MgO(100) [Fm-3m] on top of AlInP2(100) [P-4m2] [zincblende (110)]
functional: r2SCAN+rVV10
work of separation: 0.552 J/m²
shortest distance across: 1.87 Å
interface dipole: -2.54 eV

BaSnO3(100) [Pm-3m] on top of PdS(001) [P42/m]
functional: r2SCAN+rVV10
work of separation: 1.19 J/m²
shortest distance across: 2.09 Å
interface dipole: -0.675 eV

monolayer MoSSe stacked on monolayer MoxW1−xSe2 (x = 0.25)
functional: r2SCAN+rVV10
binding energy: 17.5 meV/Å²
spacing: 3.53 Å
interface dipole: -0.00676 eV

LiF(100) [Fm-3m] on top of AgCuS(110) [Cmcm], fit 2
functional: r2SCAN+rVV10
work of separation: 0.375 J/m²
shortest distance across: 2.17 Å
interface dipole: -0.895 eV